First-principles data

1. amorphous alumina with a largely disordered CuSr metal gate: r2SCAN (remark: a learned potential made the glass; this method failed its lab check) metal gate effective work function 3.303 eV
2. rhombohedral RbErO2(10-14) with a cubic PtSn2(111) overlayer: r²SCAN+rVV10 (remark: this method failed a lab check: work of separation) work of separation (WoS) 0.64 J m⁻²